First-principles data

1. Cu2ZrTe3 (P21/m): r2SCAN+rVV10 theoretical band gap 0.00 eV